Calculated properties

## rhombohedral Zn$_{3}$Al$_{2}$S$_{5}$Se [R3, rhombohedral], (0001) biaxial strain, ε = -1%
r²SCAN results
cell volume per atom: 20.9 Å³ per atom